{"formula": "bare monoclinic-phase HfO2 (-111) substrate", "case": "surface Hf atom (bonded to 6 O, and to O of the adsorbate; 1.3 Å below the adsorbate-free surface's top heavy atom) beside intact adsorbed H2O2, coverage 0.76 × 10¹⁴ cm⁻²", "xc": "HSE06 ΔSCF on r2SCAN+rVV10 geometries", "remark": "its lab check passed, but had no case like this; its calibration, in a metal, may not carry over; at best metastable, as a reacted form is lower; less sure for a transition metal in a compound", "Hf 4f7/2 core-level binding energy (CLBE, from the surface's pre-adsorption vacuum level, aligned to one measured peak) [eV]": 21.59}